Simulation summary

Zr2CoSn2 (C2/m) was studied in DFT-r2SCAN, where its net spin moment equals 0.0 Bohr magnetons per atom.
Within r2SCAN+U, Ta3Mo(PO4)6 (R3) is found to have a net spin moment of 0.1 Bohr magnetons per atom.